CrV3O9 (C2/c)
functional: r²SCAN+U
remark: without LO-TO splitting
highest zone-center phonon frequency: 1018 cm⁻¹

Gd3AlO6 (Cmc21), at 600 K
functional: r2SCAN meta-GGA
median free path (heat carriers): 26 nm
median speed (heat carriers): 2.8 km/s
median lifetime (heat carriers): 7.6 ps

InAlO3 (R-3), at 600 K
functional: r2SCAN meta-GGA
lattice thermal conductivity: 6.0 W/(m K)
isotopically pure lattice thermal conductivity: 6.0 W/(m K)
lattice thermal conductivity in 100 nm grains: 4.3 W/(m K)
lattice thermal diffusivity: 1.7 mm²/s
isochoric heat capacity: 3.60 MJ/(m³ K)
heat capacity weighted anharmonic linewidth percent of frequency: 3.1

Cu2GaAlTe4 (I-4), holes
functional: r²SCAN + spin-orbit coupling
remark: The undoped crystal's own electrons and holes change the coefficient by 10 μV/K or more up to 10¹⁸ per cm³ at 900 K, and the second set's often at heavier doping and lower temperature too. Those values hang on the gap, and on giving electrons and holes the same relaxation time. r2SCAN usually makes a gap too narrow. HSE06 gives these bands a gap of 1.39 eV
Seebeck coefficient at 600 K (doping 1e+18 per cm³): 552 μV/K
Seebeck coefficient at 600 K (doping 1e+19 per cm³): 356 μV/K
Seebeck coefficient at 600 K (doping 1e+20 per cm³): 178 μV/K
Seebeck coefficient at 600 K (doping 1e+21 per cm³): 72 μV/K